DFT results

We ran r²SCAN on Ni3Ti3GeSi2 in P-62m, no. 189 and found that its density of states at the Fermi level is 0.59 per eV per atom. When PtRhMn2 in P4/mmm, no. 123 is calculated with r²SCAN, the ρ × λ (worst axis) is 15.3 ×10⁻¹⁶ Ω m². When C8H5Cl2NO2S4 in P-1, no. 2 is calculated with r2SCAN+rVV10, the C–H nearest-neighbor distance is 1.09 Å, the C–O nearest-neighbor distance is 1.22 Å, the first-neighbor distance r(C–C) is 1.36 Å, the C–N nearest-neighbor distance is 1.40 Å, the C–Cl nearest-neighbor distance is 1.70 Å and the C–S nearest-neighbor distance is 1.72 Å. When InEuAs in P4/nmm, no. 129 is calculated with r2SCAN+rVV10, the formation energy is -1.01 eV atom⁻¹.